Computed values

Task: estimate the r2SCAN+rVV10 result for tetragonal Ag₂NaPSe₄ (space group I4̄2m).
Answer: DOS effective mass md* of the conduction band 0.19 m_0, conduction band effective density of states Nc at 300 K 2e+18 cm⁻³, energy difference between the first and second conduction bands 1.51 eV, hole effective mass 0.55 m_0, valence-band density-of-states effective mass 0.53 m_0 and valence-band effective DOS at 300 K 9.5e+18 cm⁻³

Q: What does r2SCAN give for tetragonal S₄SeZn₅ (space group I4̄m2)?
A: The DOS effective mass md* of the conduction band is 0.18 m_0, the conduction band effective density of states Nc at 300 K is 2e+18 cm⁻³, the energy difference between the first and second conduction bands is 1.11 eV, the hole effective mass is 0.77 m_0, the valence-band density-of-states effective mass is 1.8 m_0 and the valence-band effective DOS at 300 K is 6e+19 cm⁻³.

Q: What does r2SCAN give for orthorhombic Cs₂Li₁₄O₁₄Pb₃ (space group Immm)?
A: The DOS effective mass md* of the conduction band is 0.61 m_0, the conduction band effective density of states Nc at 300 K is 1.2e+19 cm⁻³, the energy difference between the first and second conduction bands is 0.96 eV, the hole effective mass is 3.9 m_0, the valence-band density-of-states effective mass is 6.6 m_0 and the valence-band effective DOS at 300 K is 4.3e+20 cm⁻³.

Q: What does r2SCAN+U give for orthorhombic O₇Rb₃U₂ (space group Cmcm)?
A: The DOS effective mass md* of the conduction band is 31 m_0, the conduction band effective density of states Nc at 300 K is 4.4e+21 cm⁻³, the splitting between the lowest CB and the next like-spin CB is 0.00 eV, the energy distance to the bottom of the conduction band of opposite spin is 0.04 eV, the valence-band density-of-states effective mass is 29 m_0 and the valence-band effective DOS at 300 K is 4e+21 cm⁻³.

Q: What does r2SCAN+rVV10 give for Rb2MgZr2Se6 (space group C2/m)?
A: The DOS effective mass md* of the conduction band is 2.6 m_0, the conduction band effective density of states Nc at 300 K is 1.1e+20 cm⁻³, the energy difference between the first and second conduction bands is 0.14 eV, the hole effective mass is 0.65 m_0, the valence-band density-of-states effective mass is 1.7 m_0 and the valence-band effective DOS at 300 K is 5.5e+19 cm⁻³.

Q: What does r2SCAN+U+rVV10 give for triclinic AgCrF₆ (space group P1̄)?
A: The DOS effective mass md* of the conduction band is 7.2 m_0, the conduction band effective density of states Nc at 300 K is 4.8e+20 cm⁻³, the splitting between the lowest CB and the next like-spin CB is 0.22 eV, the energy distance to the bottom of the conduction band of opposite spin is 1.80 eV, the hole effective mass is 5.3 m_0 and the valence-band density-of-states effective mass is 5.3 m_0.

Task: estimate the r2SCAN+rVV10 result for triclinic KS₄Tl (space group P1).
Answer: DOS effective mass md* of the conduction band 0.29 m_0, conduction band effective density of states Nc at 300 K 3.9e+18 cm⁻³, energy difference between the first and second conduction bands 0.68 eV, hole effective mass 0.56 m_0, valence-band density-of-states effective mass 0.62 m_0 and valence-band effective DOS at 300 K 1.2e+19 cm⁻³

Q: What does r2SCAN+rVV10 give for monoclinic C₆H₃FeN₂O₅ (space group C2/c)?
A: The DOS effective mass md* of the conduction band is 17 m_0, the conduction band effective density of states Nc at 300 K is 1.8e+21 cm⁻³, the splitting between the lowest CB and the next like-spin CB is 0.00 eV, the hole effective mass is 21 m_0, the valence-band density-of-states effective mass is 9.5 m_0 and the valence-band effective DOS at 300 K is 7.3e+20 cm⁻³.